Computed values

monoclinic HfN8Si5 (#6), silicon-site cerium (site 5 of 5), substituted fraction x = 1/15 by PBE => substitutional energy 1.72 eV
AlB2-type B2Hf (#191), boron-site nitrogen, doped at 1 in 16, biaxially strained by +1.6% in the (0001) plane by MACE-MPA-0 (machine-learned potential) => substitutional energy 2.31 eV